First-principles data

[PBE] LaLuGeI2, ultrathin sheet (remark: doubtful): VBM depth below vacuum = 4.5 eV
[PBEsol+U] CrGaS2I2, ultrathin sheet: VBM depth below vacuum = 5.8 eV
[PBEsol+D3(BJ)] In3P2As (P3m1): calculated VBM–CBM gap = 0.3 eV
[PBE] trigonal LaY2ScO6 (No. 156): electron effective mass m* = 1.44 m0
[LDA] orthorhombic TiHf2NbO8 (No. 35), +3% shear, axes [001] and [100]: magnetic moment = 0.1 μ_B/atom
[GFN1-xTB (tight binding)] 1T-niobium diselenide, (0001) in-plane biaxial strain of -3%, no out-of-plane cell relaxation: lowest q = 0 optical phonon frequency ν_opt (minus sign if imaginary) = 124.5 cm⁻¹
[PBE] hexagonal Ca3Ni3Cu5Sn4 (No. 186): mean atomic volume = 18 Å3/atom
[LAK] orthorhombic AlBAs2 (No. 24): electron effective mass m* = 0.38 m0
[PBE] cubic Nb3As (No. 223) (remark: doubtful): DOS near EF (about ±0.2 eV) = 0.465 states/eV per atom
[MACE-MPA-0 (machine-learned potential)] rhombohedral SrAl2ZrO6 (No. 155): ΔHf = -3.1 eV atom⁻¹
[r2SCAN] monoclinic In2Al5AsSb4P2 (No. 8): calculated VBM–CBM gap = 0.9 eV
[r2SCAN] AgCu2Ga (P4/mmm), +2% biaxial strain in the (001) plane: DOS near EF (about ±0.2 eV) = 0.259 states/eV per atom, average electron speed at the Fermi level = 11.03 10⁵ m/s, mean biaxial stress (tension positive) = 1.081 GPa
[PBEsol] rock-salt indium nitride: ΔHf = 0.2 eV atom⁻¹; vs experiment: InN (P63mc): formation enthalpy = -17 kJ/mol
[PBE] tetragonal NaBiRu2O6 (No. 99): ΔHf = -1.1 eV atom⁻¹
[PET-MAD-S 1.6+D3(BJ) (machine-learned potential)] ScInN2 (R-3m), +2.4% uniaxial strain along [1-100]: strain energy = 6.747 meV per atom, longitudinal stress in uniaxial tension (+) or compression (−) = 7.533 GPa
[rVV10] tetragonal Pb2SnGeF8 (No. 99): lowest q = 0 optical phonon frequency ν_opt (minus sign if imaginary) = -150.2 cm⁻¹
[GW (G0W0@PBE)] h-boron nitride, uniaxially strained by +1.6% along [11-20]: calculated VBM–CBM gap = 5.0 eV; vs experiment: unstrained BN (hexagonal (α-BN), P63/mmc): band gap = 6.0 eV (approximate)
[PBE] tetragonal Ta2WC3 (No. 139): ΔHf = -0.4 eV atom⁻¹
[PBE] trigonal indium arsenate (No. 152): electron effective mass m* = 0.39 m0
[EAM (force field)] hexagonal PdCo5 (No. 187): compression modulus = 181 GPa
[MACE-MPA-0 (machine-learned potential)] tetragonal Pd2GeSi2 (No. 139) (remark: doubtful: it relaxed to a cell whose proportions differ from the given one's by over 8%): single-crystal elastic constant C44 = 17.50 GPa
[WC] 2H delafossite silver aluminate, +4.5% biaxial strain parallel to (0001): strain energy = 44.85 meV per atom, mean biaxial stress (tension positive) = 13.12 GPa
[PBE] tetragonal HfGeSi2O8 (No. 119), +0.8% biaxial strain parallel to (001): mean atomic volume = 11 Å3/atom
[SevenNet-l3i5 (machine-learned potential)] tetragonal PNbS4 (No. 82), +1% biaxial strain parallel to (001) (remark: without LO-TO splitting): ω_max(Γ) = 389 cm⁻¹